TiPdCuIn [F-43m], (110) surface, 6.7 Å film by PBEsol → work function φ 4.47 eV
KAg3Cl6 [Cmmm, #65] by PBEsol → average volume per atom 25.0 Å3/atom
GaAl2As3 [Cmc2_1, #36], (010) facet, 10.4 Å film by PBEsol → conduction band minimum below the vacuum level 3.98 eV
Zr4Co [Ibam, #72], (110) facet, 10.9 Å film by GAM → D(E) averaged from about 0.2 eV below to about 0.2 eV above EF 1.189 states/eV per atom
Li2Ti3O7 [P21/m], In substituting for Ti (site 3 of 3), 1 in 12 by PET-OMat-S (machine-learned potential) → substitutional energy 5.87 eV
Sr2Ir4SnSb3 [P-4m2, #115], V_Sr^{0}, 30-atom cell, from the pure elements by r2SCAN+SOC (remark: doubtful: it includes the strain energy of another functional's geometry) → formation enthalpy 3.67 eV
monoclinic V6C5 [C2/m, #12], N_i^{0}, 33-atom cell by r2SCAN → maximum host-atom displacement Δr_max 0.101 Å
BaSr3Zn2 [C2/m, #12], (110) facet, 8.6 Å film by PBEsol → D(E) averaged from about 0.2 eV below to about 0.2 eV above EF 1.236 states/eV per atom
Zr5Ir3 [P6_3/mcm, #193], Ti_Zr (8-fold site), 1 in 20 by BLYP (remark: doubtful: it includes the strain energy of another functional's geometry) → substitutional energy -0.18 eV
Nb4CuGaC2 [P-6m2] by HSE12s → D(E) averaged from about 0.2 eV below to about 0.2 eV above EF 0.340 states/eV per atom
In5AlAs3Sb3 [Pm], neutral In-on-As antisite (site 1 of 3), 24-atom cell by HSE06 → calculated HOMO-LUMO gap 0.000 eV, largest atomic spin magnetic moment 0.000 μ_B
SrGaN [P4/nmm, #129], (100) facet, 5.7 Å film by WC (remark: doubtful: it includes the strain energy of another functional's geometry) → surface energy per unit area 1.08 J/m^2
lanthanum pyrosilicate (La2Si2O7) [P1, #1], F_O (site 11 of 14), 1 in 28 by PBEsol → largest atomic spin magnetic moment 0.087 μ_B
CoPtNi3Al5 [P4mm], Hg substituting for Al (site 5 of 5), 1 in 20 by BEEF-vdW (remark: doubtful: it includes the strain energy of another functional's geometry) → substitutional energy 2.54 eV
Fe4Ir7Ni [P-3m1, #164] by r2SCAN → D(E) averaged from about 0.4 eV below to about 0.4 eV above EF 0.926 states/eV per atom, spin polarisation near the Fermi level -16.88 %, largest atomic spin magnetic moment 3.136 μ_B
Ca2Mg3La [P4/mmm, #123], V_Ca^{0}, 72-atom cell, from the pure elements by PBEsol → formation enthalpy 1.40 eV
Tl3Ga3Se4Te2 [Cm, #8] by r2SCAN+D3(BJ) → average volume per atom 29.8 Å3/atom
Na5Li3 [Im-3m, #229] by PET-OMat-S (machine-learned potential) → mixing energy relative to Na and Li in the Im-3m structure 48.01 meV/atom, isotropic Poisson ratio (VRH) 0.334
Ta5Co [C2/m, #12], (100) facet, 14.4 Å film by HSE12s (remark: doubtful: the cells may be in different spin or electronic states, so their differences needn't come from the stated change) → D(E) averaged from about 0.2 eV below to about 0.2 eV above EF 0.702 states/eV per atom
PdAuAgIn [I-4m2, #119], (100) facet, 8.3 Å film by HSE06 → calculated energy band gap 0.00 eV
Sc5Fe2Cu [Fmmm, #69], V_Sc^{0} (5-fold site), 32-atom cell by r2SCAN → D(E) averaged from about 0.4 eV below to about 0.4 eV above EF 0.941 states/eV per atom, spin polarisation near the Fermi level -22.30 %, total magnetization of the cell 7.746 μ_B, largest atomic spin magnetic moment 2.471 μ_B
MoNiAl10 [R-3] by r2SCAN+rVV10 → D(E) averaged from about 0.4 eV below to about 0.4 eV above EF 0.474 states/eV per atom
Hf4ZrS10 [P-3m1, #164], V_S^{0} (site 2 of 5), 60-atom cell by DD-PBE0 (remark: doubtful: a hybrid seldom loses a moment, so this one has probably kept a false state from its start) → calculated largest eigenvalue gap in the neighborhood of the Fermi level 1.391 eV, total magnetization of the cell 0.000 μ_B, largest atomic spin magnetic moment 0.001 μ_B
TiNb [Pm-3m, #221] by HSE06 → D(E) averaged from about 0.2 eV below to about 0.2 eV above EF 1.610 states/eV per atom, Fermi velocity averaged over the Fermi surface 4.629 10⁵ m/s